Computed values

- MgLiP in P-62m, Te substituting for P (next to 3 Li and 6 Mg), 11.1% Te: PBE+D2 (remark: doubtful) net spin moment of the cell 0.041 μB, largest spin moment on one atom 0.001 μB
- CaF2Na2O in P4/mmm, #123, silver substitutional on calcium, (001) biaxial strain ε∥ = +1% (ordered-cell indexing), 1 of 4 sublattice sites: PBE+D3(BJ) (remark: doubtful) net spin moment of the cell 0.999 μB
- zincblende indium antimonide in F-43m, #216, neutral antimony antisite on the indium site, calculated in a cell of 32 atoms: DFT (LDA) (remark: doubtful: the moment doesn't fit the electron count, so bands are partly filled on this k-mesh) net spin moment of the cell 0.741 μB, largest spin moment on one atom 0.143 μB
- GaO6SbSr2 in P4/mbm, #127, neutral strontium vacancy defect, calculated in a cell of 40 atoms: DFT-PBE (remark: doubtful: the moment doesn't fit the electron count, so bands are partly filled on this k-mesh) net spin moment of the cell 1.481 μB, largest spin moment on one atom 0.160 μB